First-principles data

* LaAu3Al2 (P6/mmm): r²SCAN E_form -0.65 eV atom⁻¹
* CaFe₂P₂ (I4/mmm): GGA-PBEsol E_form -0.95 eV atom⁻¹
* sulvanite-type copper tantalum telluride: r²SCAN E_form -0.33 eV atom⁻¹
* AcAuSb₂ (P4/nmm): r2SCAN+rVV10 E_form -0.84 eV atom⁻¹
* Cs₃TlBr₄ (Pmmm): r2SCAN+rVV10 E_form -1.77 eV atom⁻¹
* cadmium telluromolybdate (P4̄2₁m): r2SCAN+rVV10 E_form -1.68 eV atom⁻¹
* Ni₂SiS₃ (Imm2): GGA-PBEsol E_form -0.45 eV atom⁻¹
* TiVAl (I4mm), no spin: r²SCAN E_form -0.19 eV atom⁻¹